Simulation summary

At the PBE+D3(BJ) level, an ultrathin sheet of BiF₂N₂Sb in C2/c, #15 (1 layer) shows an electron affinity of 4.55 eV.

According to HSE06@PBE, ordered Mg₀.₅Zn₀.₅O(112̄0) in R3m, #160 (8.1 Å film) has an electron affinity of 3.34 eV.

At the HSE06 hybrid DFT level, a neutral missing gallium atom in a sheet of ordered In₀.₅Ga₀.₅S (36-atom cell) (remark: doubtful) shows an electron affinity of 6.36 eV.

According to DFT (PBEsol), a sheet of InSbSeTe2 (remark: doubtful) has an electron affinity of 4.94 eV.

According to LAK, ordered Cs₀.₅Rb₀.₅Cl₀.₅I₀.₅(112̄0) in R3m, #160 (5.1 Å film) has an electron affinity of 1.34 eV.

According to DFT-LDA, the (100) surface plane of thallium gallium telluride (TlGaTe₂) in I4/mcm, #140 (8.4 Å film) has an electron affinity of 4.83 eV.

At the DFT-LDA level, the (100) surface plane of titanium orthosilicate (TiSiO₄) in Cmmm, #65 (15.7 Å film) shows an electron affinity of 6.99 eV.

According to HSEsol, ordered Zr₀.₅Ti₀.₅O₂(010) in P2₁/m, #11 (5.8 Å film) has an electron affinity of 2.96 eV.

At the r²SCAN+D3(BJ) level, an ultrathin sheet of InSSbTe₂ in R3m, #160 (1 layer) (remark: doubtful) shows an electron affinity of 4.92 eV.

At the DFT-LDA level, an ultrathin sheet of alpha-gallium germanium telluride (2 layers) shows an electron affinity of 4.13 eV.

According to PBE0@PBE, BrSbSr(100) in Fdd2, #43 (3.7 Å film) (remark: doubtful: the cells may differ in a second way, such as a distortion that only some of them made, so their differences needn't come from the stated change) has an electron affinity of 2.36 eV.

According to PBE0@PBE, the (001) surface plane of zabuyelite (lithium carbonate) in C2/c, #15 (8.7 Å film) has an electron affinity of 0.45 eV.

According to PBE+D3(BJ), an ultrathin sheet of indium monotelluride (InTe) in R3m, #160 (3 layers) (remark: doubtful) has an electron affinity of 4.19 eV.

According to DFT (PBEsol), ordered Cs₀.₅Li₀.₅Br(100) in P4/nmm, #129 (15.7 Å film) has an electron affinity of 1.67 eV.

According to DFT (PBEsol), ilmenite-type magnesium metastannate(0001) (18.8 Å film) has an electron affinity of 3.35 eV.

At the DFT (PBEsol) level, ordered Cd₀.₅Hg₀.₅Te(112̄0) in R3m, #160 (6.9 Å film) shows an electron affinity of 4.02 eV.

According to DFT (PBE), the (110) surface of KTlI2 in P4/mmm (9.2 Å film) has an electron affinity of 2.82 eV.

According to SCAN, the (010) surface of Sc3AlN4 in P21/m (4.6 Å film) has an electron affinity of 2.17 eV.

According to HSE06@PBE, an ultrathin sheet of SSeW in P3̄m1, #164 (5 layers) (remark: doubtful) has an electron affinity of 3.91 eV.

At the DFT-LDA level, ordered MgS₀.₈Te₀.₂(100) in I4̄m2, #119 (4.1 Å film) shows an electron affinity of 3.25 eV.

At the DFT (PBEsol) level, MgSb₂Sn(112̄0) in R3m, #160 (4.6 Å film) shows an electron affinity of 4.25 eV.

According to r²SCAN+D3(BJ), the (010) surface of Ga3PAsSb in Cm (4.1 Å film) has an electron affinity of 3.74 eV.

At the DFT-LDA level, Ge₂O₆Sn(001) in C2/c, #15 (5.3 Å film) shows an electron affinity of 6.14 eV.

According to DFT-LDA, the (0001) surface of A-type Y2O3 in P-3m1 (17.4 Å film) has an electron affinity of 2.53 eV. When Y2O3 (Ia-3) is measured, the electron affinity is 1.84 eV.